Computed values

crystal  symmetry  case  theory  remark  result
reaction AlH₂(acac)* → AlH₂* + acac* on Al-terminated NiAl(100)  -  acac: acetylacetonate  r2SCAN+rVV10//rev-vdW-DF2  this method puts whole depositions too far uphill; a bond is so stretched that an adsorbate may be little more than its pieces  reaction energy (each species adsorbed separately) 0.29 eV
vapor-phase ligand metathesis of Sn(CH₃)₄ with SiH₂Cl₂ giving Sn(CH₃)₃Cl and SiH₂ClCH₃  -  -  CCSD(T)//ωB97X-D3(BJ)  not checked against measurements  reaction enthalpy at 298 K -38.2 kJ/mol
alpha-Al₂O₃  -  Ptᵢ, charge -1, spin 1/2, about C1 symmetry, nucleus: O with 3 Al at 1.81 to 1.94 Å and 1 Pt at 2.23 Å, 2.23 Å from the atom with the most spin  HSE  this charge is never the stable one  principal ¹⁷O hyperfine value (smallest in size) -79.1 MHz; principal ¹⁷O hyperfine value (middle in size) -79.7 MHz; principal ¹⁷O hyperfine value (largest in size) -152 MHz; core-polarization part of the isotropic ¹⁷O hyperfine coupling 19.4 MHz
gaseous Ta(NEt)H3  -  name: (ethylimido)trihydridotantalum  binary-encounter-Bethe (BEB) theory on G0W0 levels//ωB97X-D3(BJ)  not checked against measurements  electron-impact ionization rate coefficient (Maxwellian electrons, kT = 2 eV) 4.2e-16 m³/s; electron-impact ionization rate coefficient (Maxwellian electrons, kT = 3 eV) 3.5e-15 m³/s; electron-impact ionization rate coefficient (Maxwellian electrons, kT = 5 eV) 2.2e-14 m³/s; electron-impact ionization rate coefficient (Maxwellian electrons, kT = 10 eV) 1.1e-13 m³/s
ordered Hf₀.₅Zr₀.₅O₂  Pc  Nᵢ, net magnetization 0 μB (q = +1), 1 μB (q = 0)  HSE06 + one-dimensional multiphonon theory  one vibration describes it poorly; the host also self-traps holes; such values missed their lab check badly, and real capture can be far faster  direct multiphonon capture cross-section at 300 K (hole capture at charge 0) 3.3e-17 cm²; direct multiphonon capture cross-section at 150 K (hole capture at charge 0) 2.5e-17 cm²; direct multiphonon capture cross-section at 450 K (hole capture at charge 0) 5.1e-17 cm²; direct multiphonon capture coefficient at 300 K (hole capture at charge 0) 2.5e-10 cm³/s; activation energy of the capture cross-section near 300 K (hole capture at charge 0) 0.02 eV
gaseous SnCl2(AsH3)  -  name: (arsine)dichlorotin  binary-encounter-Bethe (BEB) theory on G0W0 levels//ωB97X-D3(BJ)  not checked against measurements  electron-impact ionization rate coefficient (Maxwellian electrons, kT = 2 eV) 6.4e-16 m³/s; electron-impact ionization rate coefficient (Maxwellian electrons, kT = 3 eV) 5e-15 m³/s; electron-impact ionization rate coefficient (Maxwellian electrons, kT = 5 eV) 3e-14 m³/s; electron-impact ionization rate coefficient (Maxwellian electrons, kT = 10 eV) 1.4e-13 m³/s
antiparallel bilayer of boron phosphide midway between Ab Ba and Ab Cb stacking  -  site letters run upward through the stack, cations lowercase and anions uppercase  optB86b-vdW  not checked against measurements  energy relative to Ab Ba stacking -19.86 meV per unit cell; interlayer spacing between the facing atomic planes 3.769 Å
NiSi  Pnma  defect pair formed by two off-centre O-on-Ni substitutionals, MnP type structure, 96-site supercell, 2.24 Å apart, on lattice sites 3.85 Å apart, sharing 2 host neighbours, each O beside 3 Si  RPBE on rescaled r2SCAN geometries  not checked against measurements; may include binding to the vacancy beside O  binding energy (positive if they attract) 0.457 eV
non-crystalline SiC hydrogenated to 42 at.% H (cell formula Si₄₀C₄₄H₆₀)  -  reaction Si-CH3 + H2S → Si-SH + CH4 of one molecule with one Si-CH3 bond, single reactive Si–C bond (1.87 Å, chosen for low TS energy), attacked Si coordinated to 1 H and 3 C, leaving C coordinated to 3 H and 1 Si, making 107°, 112° and 114° with the bond  PBE0-D3(BJ) on r2SCAN+rVV10 geometries  not checked against measurements; the glass is a bond-switching model  energy of the molecule beside the bond before it reacts (relative to the free gas and the empty glass) -0.15 eV
hexagonal La₂O₃  -  Cr_La, charge -2, spin 5/2, about C1 symmetry, nucleus: O with 4 La at 2.33 to 2.65 Å, 2.89 Å from the atom with the most spin  DD-PBE0 on HSE06 geometries  this charge is never the stable one; the ground state is unsure  isotropic ¹⁷O hyperfine coupling a -4.38 MHz; axial ¹⁷O hyperfine coupling b (A∥ = a + 2b) -1.15 MHz; quadrupole coupling eQVzz/h of ¹⁷O -1.74 MHz; net spin on the atom (in its Voronoi cell) 0.063 electrons
amorphous In-Ga oxide (In:Ga = 2:1)  -  O atom (bonded to 2 In and 2 Ga; 2.84 Å from the defect) at an O vacancy holding two H (charge 0; as two H on metals; the missing O was bonded to 2 In and 2 Ga; nearest metals In at 1.9 Å, Ga at 2.1 Å, In at 2.1 Å, Ga at 2.9 Å and Ga at 3.4 Å)  HSE06 on r2SCAN geometries  such values missed their lab check; a learned potential made the glass; includes a lasting rearrangement of the glass  quadrupole coupling C_Q of ¹⁷O 2.01 MHz
2×1-reconstructed Ge(001), otherwise H-terminated  -  reaction PH2* + H* → PH* + H2(g) (elimination from an adsorbed fragment; the group's H leaves with the other site's H) at the two atoms of one dimer (Ge-PH2 and Ge-H), slab model with a 2.56 nm² lateral cell  RPBE//r2SCAN+rVV10  not checked against measurements; the path's product lies well above the lowest  reaction energy (to the separated products) 1.75 eV; reaction energy (to the adsorbed products, before desorption) 1.76 eV; desorption energy of the gaseous product -0.02 eV
gaseous Cr(CO)5(SMe2)  -  name: pentacarbonyl(dimethyl sulfide)chromium  ωB97M-V//ωB97X-D3(BJ)  not checked against measurements; far from the other functionals; the double hybrid and the other functionals disagree  adiabatic ionization energy 6.86 eV
the aqueous oxidation of the Si-Si bond of SiF3-SiH2F (a cluster model of silicon) by HO2⁻  -  3 further explicit waters, etchant at 1 mol/L, multistep oxidation  LC-ωPBE-D3(BJ)/SMD//B3LYP-D4  this method missed its lab check  Gibbs energy of the product complex relative to the separated reactants (25 °C) -641.6 kJ/mol
amorphous In-Ga-Zn oxide (In:Ga:Zn = 1:4:1)  -  O atom (bonded to 3 Ga and 1 Zn; to 3 Ga without the defect; 3.18 Å from the defect) at an O vacancy holding one H (charge +1; as H on metal; the missing O was bonded to 1 In, 1 Ga and 1 Zn; nearest metals Ga at 1.9 Å, In at 2.1 Å, Zn at 2.2 Å, Ga at 3.5 Å and Zn at 3.6 Å)  r²SCAN  not checked against measurements; a learned potential made the glass; without the cell's charged background, about 0.2 eV higher per unit of positive charge; with the core hole its sign may differ  initial-state O 1s binding-energy shift (relative to its element's mean in the defect-free film) 0.45 eV; initial-state O 1s binding-energy shift (relative to the same atom without the defect) 0.38 eV
vdW bilayer of In₂S₃ with α-In₂Se₃-type layers stacked AbBcA BaCcB and their four-coordinate sides pointing away from each other  -  layers pressed together at 1 GPa, registry given from bottom to top, anions as capital letters  rev-vdW-DF2 with spin-orbit coupling  not checked against measurements; a layer's own planes slip at some shifts, so it may keep its form only by symmetry  valence band maximum relative to the vacuum above (at 0.41 of the way from Γ to K) -5.524 eV; share of the valence band maximum on layer 1 from the bottom 50 %; share of the valence band maximum on layer 2 from the bottom 50 %; conduction band minimum relative to the vacuum above (at Γ) -4.734 eV; share of the conduction band minimum on layer 1 from the bottom 50 %; share of the conduction band minimum on layer 2 from the bottom 50 %
a single H adatom on bare cubic TaN(100), distorted  -  -  transition-state theory on rev-vdW-DF2  the same calculation in r2SCAN+rVV10 missed its lab check on barriers; a soft, vacancy-free slab, unlike the real crystal  rate per path of hopping in the second easiest direction (25 °C) 18 s⁻¹; rate per path of hopping in the second easiest direction (100 °C) 4200 s⁻¹; rate per path of hopping in the second easiest direction (250 °C) 2.2e+06 s⁻¹; rate per path of hopping in the second easiest direction (400 °C) 7.3e+07 s⁻¹
free-standing ZrO₂ slab (parent phase: monoclinic P21/c, orientation: (111), cation layers: 5)  -  biaxially strained by -3%, no adsorbates  one-shot HSE06 on r2SCAN+rVV10 orbitals and geometries  not checked against measurements; the k-mesh can miss a band edge  electron affinity (mean of both faces) 2.28 eV
substitutional Hf on the Si site near the interface of orthorhombic Hf₀.₅Zr₀.₅O₂(100) on amorphous SiO₂  -  at a depth of 1.2 Å in amorphous SiO₂ from interface 2, 4-fold coordinated by O  HSE  one site in one model; shallow levels aren't counted; its rebonding leaves an atom further out short of a bond  stable charge with the Fermi level at the VBM of orthorhombic Hf0.5Zr0.5O2 2 e; stable charge with the Fermi level at the CBM of orthorhombic Hf0.5Zr0.5O2 0.00 e
BN  F-43m  Hᵢ-V_B, charge +1, spin 3/2, about C3v symmetry, nucleus: N with 4 B at 1.56 to 1.57 Å, 2.41 Å from the atom with the most spin, mean of 6 alike  HSE  a state with opposed spins is lower; not HSE06's ground state  net p spin on the atom (in its PAW sphere) 0.043 electrons
formation of [VO(NH₂OH)(H₂O)₄]²⁺ from [VO(H₂O)₅]²⁺ and NH₂OH in aqueous solution with release of H₂O  -  ligand, in any protonation state: hydroxylamine  ωB97M-V/C-PCM//B3LYP-D4 with no outer waters  the same calculation in ωB97M-V/SMD missed its lab check  log10 of the binding constant at 25 °C 7.0
single-layer AgGaP₂S₆ with the CuInP₂S₆ structure  -  relaxed from a polar start  DFT-LDA  not checked against measurements; it has no polar well  lattice constant 5.947 Å; thickness between its outer atomic planes 3.24 Å; electrostatic potential step (vacuum above minus below) -0.001 V
Si(100)-(2×1):Cl with one Cl on each dimer atom  -  etch step F(g) → F (on its neighbour Si), with the surface's Si-Si (the named bond) parted (the first reaction of F• near the Si-Si dimer bond of (*Si)2(*SiCl)SiCl), periodic surface cell, 1.18 nm² in area  r2SCAN+rVV10  -  zero-point correction to the reaction energy (from the separated reactants to the product) 0.06 eV
amorphous In-Zn oxide (In:Zn = 1:5)  -  Zn atom (with a share of the trapped electrons; neighbours O at 1.95, 1.95 and 2.25 Å; nearest metal Zn at 2.35 Å; 2.14 Å from the defect) at an O vacancy holding one H (charge -1; as H on metal; the missing O was bonded to 1 In and 3 Zn; nearest metals Zn at 1.9 Å, Zn at 2.0 Å, Zn at 2.1 Å, In at 2.6 Å and Zn at 3.1 Å)  LAK on r2SCAN geometries  such values missed their lab check; a learned potential made the glass; metals trap two of the electrons, and in HSE06 such forms are almost never as stable as charge +1  quadrupole coupling C_Q of ⁶⁷Zn 32.6 MHz; field-gradient asymmetry η 0.83
monoclinic HfO2  P21/c  Ca on Hf's site next to interstitial F, net spin 1 μB at charge -2 and 0 μB at charge -3, in a metastable form at charge -3  r²SCAN  one charge is never the lowest (negative U); from an extrapolated curve; such barriers missed their lab check, and real ones can be far lower  Marcus capture barrier (electron capture at charge -2) 0.38 eV
2H-MoTe₂ (P63/mmc) with a substitutional Ti_Mo density of 5.4×10²⁰ cm⁻³ (4.17% of the Mo sublattice)  -  3D bulk layered phase, charge-neutral ordered dopants, undoped r2SCAN+rVV10 cell, mm2 dopant site, no spin-orbit  TASK on r2SCAN+rVV10 geometries  not checked against measurements; another form is close in energy, and other methods may prefer it  calculated mean energy of the majority-spin impurity band in the gap (above the valence band edge) 0.77 eV; calculated bottom of the majority-spin impurity band in the gap (above the valence band edge) 0.59 eV; calculated top of the majority-spin impurity band in the gap (above the valence band edge) 0.86 eV; filling of the majority-spin impurity band in the gap 0.0 %; share on Ti of the majority-spin impurity band in the gap 1 %; share on Ti's neighbors of the majority-spin impurity band in the gap 6 %
amorphous In-Ga-Zn oxide (In:Ga:Zn = 10:1:1)  -  O atom (neighbours Ga at 1.90 Å (which has 4 O), Zn at 2.03 Å (5 O), In at 2.20 Å (3 O), In at 2.29 Å (5 O); 4.51 Å from the defect) at an O vacancy holding one H (charge 0; as H on metal; the missing O was bonded to 3 In and 1 Ga; nearest metals Ga at 1.8 Å, In at 2.3 Å, In at 2.5 Å, In at 2.8 Å and In at 3.5 Å)  r²SCAN  not checked against measurements; a learned potential made the glass; it may ionize in a larger cell; this form is never the stable one in HSE06  isotropic ¹⁷O hyperfine coupling -47.3 MHz; principal ¹⁷O hyperfine value (smallest in size) -36.8 MHz; principal ¹⁷O hyperfine value (middle in size) -36.9 MHz; principal ¹⁷O hyperfine value (largest in size) -68.1 MHz
the reaction CH2CHCH2* → CH2CHCH* + H* on Rh(100)  -  -  rev-vdW-DF2  -  C-H distance in the transition state (breaking bond) 1.62 Å; magnitude of the transition state's imaginary frequency (rigid slab) 764 cm-1; net Bader charge on the adsorbate in the transition state -0.25 e; zero-point correction to the forward barrier -0.14 eV
Si/Ti-terminated Ti₅Si₃(0001) with one Ti atom 1.1 Å below the surface replaced by Ge  -  -  BEEF-vdW on rescaled rev-vdW-DF2 geometries  the same calculation in rev-vdW-DF2 missed its lab check on pure metals  substitution energy (Ge taken from solid Ge, Ti returned to solid Ti) 2.01 eV; segregation energy (from the like site 3.8 Å deep, negative if this site is favored) -0.08 eV
adsorbate-free rutile-type GeO₂(110)  -  ordered monolayer of the carboxylic acid C19H38O2 (R-COOH → RCOO* + H*, R = octadecyl, H* on a surface anion), Γ = 2.8 molecules nm⁻², 1/cell  rev-vdW-DF2  this kind of calculation missed its lab check; sensitive to the slab's thickness; such changes were mostly too negative  change in work function on coating (the step in the vacuum level, with no band bending) -2.52 eV
alpha-cristobalite SiO₂ (101) surface, single silanol coverage 4.9 /nm²  -  reaction O-SbCl2* + H2S → O-SbCl(SH)* + HCl (co-reactant's ligand exchange; following O-H* + SbCl3 → O-SbCl2* + HCl; the grafted Sb is bonded to one O of the surface), slab model with a 1.63 nm² lateral cell  r2SCAN+rVV10  -  length of the new Sb-S bond in the product 2.48 Å
NbN  Fm-3m  uniaxial tension along [111] superimposed on a constant hydrostatic pressure of 4 GPa, other stress components relaxed, stress and strain relative to the hydrostatic state  GGA-PBEsol  in r2SCAN the structure is unstable, or nearly so, even before it's strained  true tensile stress (at 27.5% tensile strain) 66.8 GPa; true tensile stress (at 30% tensile strain) 73.8 GPa; true tensile stress (at 32.5% tensile strain) 80.6 GPa; true tensile stress (at 35% tensile strain) 87.0 GPa; true tensile stress (at 37.5% tensile strain) 92.8 GPa; true tensile stress (at 40% tensile strain) 97.7 GPa